Computed values

Mg4NbS5 (I4/m, No. 87) by r2SCAN => mean atomic volume 17.3 Å^3/atom
AuCuSr2 (R3m, No. 160) by PBEsol => formation energy from the elements -0.37 eV atom⁻¹
ordered Mg0.5Hg0.5S (P-4m2, No. 115) by PBEsol => calculated minimum vertical band gap 1.072 eV
CoPdZr4 (P4/mmm, No. 123) by r2SCAN (remark: doubtful) => lowest zone-centre optic mode frequency (negative when imaginary) 76.08 cm⁻¹
TaRhNiLi (I-4m2) by r2SCAN => density ρ 10.86 g cm⁻³, mean NN distance 2.607 Å, length of lattice vector a 3.993 Å, c-axis lattice parameter 6.706 Å, ⟨d⟩ from the Li site to its 12 NNs 2.679 Å
Ru2Y2Zn (Immm, No. 71), +2.4% shear strain between [010] and [100] by PBEsol (remark: without LO-TO splitting) => top zone-centre optical mode 223 cm⁻¹
LiRhPdZn (F-43m) by PBEsol (remark: without LO-TO splitting) => top zone-centre optical mode 422 cm⁻¹
In2STe2 (Imm2, No. 44) by PBEsol => polycrystalline shear modulus in the Voigt-Reuss-Hill approximation 12.94 GPa, Hill Young's modulus E_H 32.36 GPa, ν_VRH 0.251, longitudinal acoustic velocity (polycrystalline average) 2.695 km/s, transverse sound velocity v_t of the polycrystalline aggregate 1.554 km/s
Ag2S4TiZn (I-4, No. 82) by HSE06 => calculated electronic band gap 2.08 eV
HgAlSBr (P3m1), on the lattice of HgAlSCl by HSE06+D3 => calculated minimum vertical band gap 2.512 eV
Zn2GeO4 (I-42m), on the lattice of Zn2SiO4 by mBJ => calculated electronic band gap 4.41 eV [lab value: unstrained Zn2GeO4 (R-3): band gap = 4.68 eV]
AlInGa4P4Sb2 (C2) by r2SCAN => mean atomic volume 23.8 Å^3/atom
Cu3In (Pm-3m, No. 221), on the lattice of Ag3In by PBEsol (remark: without LO-TO splitting) => top zone-centre optical mode 98 cm⁻¹
Ga2MoWO8F2 (P-4m2) by r²SCAN+D3(BJ) => mean atomic volume 13.0 Å^3/atom
Au3CuSb8 (C2/m, No. 12) by r²SCAN+SOC => formation energy from the elements -0.03 eV atom⁻¹
As3B5PSb (R3m, No. 160) by r²SCAN+D3(BJ)-ATM => formation energy from the elements -0.03 eV atom⁻¹
LaLi4Ag2 (I4/mmm) by PET-OMAD-S (machine-learned potential) => formation energy from the elements -0.01 eV atom⁻¹
copper chromium diselenide (R3m, No. 160) by PBEsol (remark: without LO-TO splitting) => top zone-centre optical mode 280 cm⁻¹
AlNbO4 (I41md), +1.5% shear strain between [001] and [100] by MACE-MPA-0 (machine-learned potential) (remark: without LO-TO splitting) => top zone-centre optical mode 809 cm⁻¹
Zr5Te (C2/m) by BLYP => near-Fermi-level density of states (DOS, window half-width ≈ 0.2 eV) 1.074 states/eV per atom
N4Ta2TiZr (Pmm2, No. 25) by HSE06 (remark: doubtful: it includes the strain energy of another functional's geometry) => formation energy from the elements -1.46 eV atom⁻¹
In4Ga2P3As3 (P3m1) by PBEsol+D3 => calculated electronic band gap 0.00 eV
C3Lu2N6 (R32, No. 155), +2.25% biaxial strain in the (10-10) plane, other dimensions held by HISS => calculated minimum vertical band gap 5.495 eV
Sr2LiO2Br (R-3m) by HISS+SOC => calculated electronic band gap 5.06 eV
CuMgZnAlS4 (I-4) by optB88-vdW => formation energy from the elements -1.16 eV atom⁻¹
Cd4HgS6Zn (P3m1, No. 156) by MACE-MPA-0 (machine-learned potential) => K_0 52 GPa
Cu3O4Sr (Cmmm, No. 65) by PBEsol+U => near-Fermi-level density of states (DOS, window half-width ≈ 0.2 eV) 0.253 states/eV per atom, spin polarization P close to the Fermi level -14.70 %, largest atomic spin magnetic moment 0.584 μB
MAX-phase niobium gallium carbide, +0.75% biaxial strain in the (0001) plane by PBEsol (remark: without LO-TO splitting) => top zone-centre optical mode 649 cm⁻¹
In3S6Sc (R3, No. 146) by r2SCAN (remark: doubtful: two programs disagree under PBEsol) => electron band mass 0.49 m₀
C4Mo3N2Ti3 (P4mm, No. 99) by PBEsol => near-Fermi-level density of states (DOS, window half-width ≈ 0.4 eV) 0.471 states/eV per atom, polycrystalline shear modulus in the Voigt-Reuss-Hill approximation 189.9 GPa, Hill Young's modulus E_H 475.3 GPa, second-order elastic constant C11 568.6 GPa, second-order elastic constant C12 265.3 GPa, second-order elastic constant C13 129.4 GPa
NiRu (P3m1, No. 156) by r²SCAN+rVV10 => calculated electronic band gap 0.00 eV
LiScSe2 (P-3m1) by PBEsol (remark: without LO-TO splitting) => top zone-centre optical mode 373 cm⁻¹